## CrHf$_{2}$N$_{3}$ in Immm, (001) surface plane, 9.2 Å film
N12 results
remark: doubtful: it includes the strain energy of another functional's geometry
surface energy: 3.15 J/m2

## Cu$_{2}$NaH$_{2}$Se$_{2}$O$_{10}$ in C2/m, neutral Cu vacancy, 34-atom cell
DFT (PBEsol) results
net spin moment of the cell: 1 μB
largest spin moment on one atom: 0.321 μB

## RuWO$_{4}$ in Cmmm, (100) surface plane, 6.8 Å film
DFT (r2SCAN) results
work function: 5.85 eV

## MnMoSc$_{2}$ in P4mm, (110) surface plane, 8.5 Å film
r2SCAN+rVV10 results
surface energy: 1.74 J/m2

## SnNi$_{2}$U$_{2}$ in P4/mbm
PET-OMat-S (machine-learned potential) results
volume: 18.6 Å³/atom

## Mn$_{4}$NbZr in P$\bar{3}$m1, (10$\bar{1}$0) surface plane, 8.3 Å film
r2SCAN+rVV10 results
density of states within about 0.2 eV of the Fermi level: 1.053 states/eV per atom
spin polarisation near the Fermi level: -12.16 %
largest spin moment on one atom: 4.009 μB

## Hg$_{2}$Cd$_{3}$Se$_{5}$ in R3m, (11$\bar{2}$0) surface plane, 8.6 Å film
BEEF-vdW results
ionization energy: 5.78 eV

## W$_{2}$Si$_{3}$Ge in Amm2, (010) surface plane, 9.1 Å film
DFT (r2SCAN) results
work function: 4.36 eV